DFT results

At the r²SCAN+rVV10 level, tetragonal strontium copper aluminum oxide Sr2CuAlO4 (P4/mmm) shows a mean atomic volume of 13.5 Å3/atom.
According to a learned potential, Reuss's bound at 300 K, on a structure that the potential relaxed and DFT didn't, beta-ferric molybdate has a K_R (300 K, MLIP) of 33 GPa.
According to r2SCAN, cubic intermetallic Eu3Sn (Pm-3m) has a K_0 of 30 GPa.
According to r2SCAN, orthorhombic Cu1 F2 O2 Si1 (Cmcm) has a net spin moment of 0.00 μ_B/atom.
At the r2SCAN level, 8H-SiC (P63mc) shows a mass per unit volume of 3.22 g/cm³, a decomposition energy ΔE_d (compound minus competing phases) of -300 meV atom⁻¹ and an E_coh per atom of 6.44 eV/atom. Experiment gives SiC (zinc blende, F-43m) a cohesive energy of 1185 kJ/mol. Experiment gives SiC (α (hexagonal), P63mc) a density of 3.21 g/cm³.
According to r²SCAN+rVV10, trigonal manganese bromide (P-3m1) has an enthalpy of formation of -1.19 eV/atom. As measured, MnBr2 (hexagonal, P-3m1) has a formation enthalpy of -384.9 kJ/mol (298 K).
According to r2SCAN, Ca2YTaO6 (R3) has a mass per unit volume of 5.42 g/cm³, a decomposition energy ΔE_d (compound minus competing phases) of 17 meV atom⁻¹ and an E_coh per atom of 6.79 eV/atom.
According to r2SCAN, hexagonal thulium gold nitride Tm4AuN3 (P63/mmc) (remark: 4f moments left out) has a net spin moment of 0.13 μ_B/atom.